First-principles data

According to HSE06-D3(BJ)//r2SCAN+rVV10 with a CCSD(T) cluster correction, the etch step (*Si)(*SiH)SiF2 + HF(g) → (*Si)SiF3 + *SiH2 (HF breaking the Si-Si chain bond; once the site has reacted with 1 HF) on Si(110) surface with each topmost Si atom bonded to one H atom (1.25 nm² cell) (remark: not checked against measurements) has an energy change on adsorption of the intact reactant (negative if bound) of -0.23 eV and an energy change on forming the product from the separated reactants of -0.64 eV.
At the ωB97M-V//r2SCAN+rVV10 with a CCSD(T) cluster correction level, the reaction O-SiCl3* + H → O-SiCl2* + HCl (ligand's removal by a hydrogen atom; following O-H* + SiCl4 → O-SiCl3* + HCl; the grafted Si is bonded to one O of the surface) on α-cristobalite SiO2(101) terminated by 4.9 non-geminal single silanol groups per nm² (1.63 nm² cell) (remark: not checked against measurements) shows an energy of adsorption before reaction, with negative values for bound states of 0.01 eV, an E(separated products) − E(separated reactants) of 0.35 eV, an energy of reaction from isolated reactants to adsorbed products, before any product desorbs of 0.06 eV and an E_des of the gaseous product of 0.29 eV.